Q: What does WC give for Sn substituting for Ge in L12 Ni3Ge in Pm-3m (1 in 8) (remark: doubtful: it includes the strain energy of another functional's geometry)?
A: The substitution energy E_sub is 0.68 eV.

Task: estimate the hybrid DFT (HSE06) result for a substitutional Se impurity at the P site (Se_P) (5-fold site) in orthorhombic Ca₂Ni₄ZnP₃ in C222 (substitution level 1/9) (remark: doubtful: it includes the strain energy of another functional's geometry).
Answer: substitution energy E_sub -0.29 eV

Q: What does r2SCAN+rVV10 give for a substitutional Zn impurity at the Ni site (Zn_Ni) in tetragonal MnPdNiAu in I4̄m2 (substitution level 1/8) (remark: doubtful: it includes the strain energy of another functional's geometry)?
A: The substitution energy E_sub is -1.15 eV.

Q: What does DFT-PBEsol give for a substitutional Ge impurity at the Si site (Ge_Si) (next to 7 Hf, 1 Ni and 1 Si) in monoclinic Hf₃NiSi₃ in C2/m (substitution level 1/18)?
A: The substitution energy E_sub is 0.39 eV.